[transition-state theory on PBE0-D3(BJ)] gas-phase reaction Ni(EtCp)2 + NH3 → Ni(EtCp)(NH2) + EtCpH (remark: not checked against measurements; the saddle lies below the separated products; the barrier from the reactants' complex may be much higher): log10 k_eff (s⁻¹) per molecule at 100 Pa co-reactant pressure and 200 °C = -10.6, log10 k_eff (s⁻¹) per molecule at 100 Pa co-reactant pressure and 300 °C = -8.4, log10 k_eff (s⁻¹) per molecule at 100 Pa co-reactant pressure and 400 °C = -6.8
[transition-state theory on CCSD(T)//PBE0-D3(BJ)] gas-phase reaction SeI2 + H2O → SeI(OH) + HI (remark: not checked against measurements; the barrier from the reactants' complex may be much higher): log10 k_eff (s⁻¹) per molecule at 100 Pa co-reactant pressure and 200 °C = -12.4, log10 k_eff (s⁻¹) per molecule at 100 Pa co-reactant pressure and 300 °C = -9.8, log10 k_eff (s⁻¹) per molecule at 100 Pa co-reactant pressure and 400 °C = -7.9
[transition-state theory on ωB97M(2)//PBE0-D3(BJ)] gas-phase reaction Mg(Me-amd)2 + H2O → Mg(OH)(Me-amd) + HMe-amd, Me-amd: N,N'-dimethylacetamidinato (remark: not checked against measurements; the saddle lies below the separated products; the reactants first form a complex; the barrier from the reactants' complex may be much higher): log10 k_eff (s⁻¹) per molecule at 100 Pa co-reactant pressure and 200 °C = 3.8, log10 k_eff (s⁻¹) per molecule at 100 Pa co-reactant pressure and 300 °C = 4.8, log10 k_eff (s⁻¹) per molecule at 100 Pa co-reactant pressure and 400 °C = 5.0
[transition-state theory on CCSD(T)//PBE0-D3(BJ)] gas-phase reaction SiH4 + H2S → SiH3(SH) + H2 (remark: not checked against measurements; the barrier from the reactants' complex may be much higher): log10 k_eff (s⁻¹) per molecule at 100 Pa co-reactant pressure and 200 °C = -19.6, log10 k_eff (s⁻¹) per molecule at 100 Pa co-reactant pressure and 300 °C = -15.5, log10 k_eff (s⁻¹) per molecule at 100 Pa co-reactant pressure and 400 °C = -12.5